Calculated properties

Sr4Ni3PdSe8 (C2/m) / r2SCAN / average bond length from Pd to its 4 closest atoms 2.468 Å / average bond length from Ni to its 4 closest atoms 2.360 Å
PdNiK4Te4 (C2/m, No. 12) / r2SCAN / average bond length from Pd to its 4 closest atoms 2.665 Å / average bond length from Ni to its 4 closest atoms 2.544 Å